Calculated properties

With PBEsol ΔSCF on r²SCAN geometries, we obtain for C on N's site next to interstitial H in BN [F-43m] (charge 0, atom: C with 1 H at 1.07 Å and 4 B at 1.56 to 1.69 Å, part of the defect) (remark: such values missed their lab check) a ΔE_B(C 1s) relative to C_N (q = -1) of 2.78 eV.

With PBEsol ΔSCF on r²SCAN+rVV10 geometries, we obtain for a C atom (in C3H9Si; bonded to 3 H and Si; one of 3 alike) of the adsorbed product of the step SiMe3Cl → SiMe3* + Cl* on TiN(100) (clean surface) (coverage 0.86 per nm²) (remark: not checked against measurements; the product may have lower forms) a C 1s core-level shift relative to C bonded to 3 H and Si in gas-phase SiMe3Cl (adsorbate-free surface's work function added) of -2.22 eV.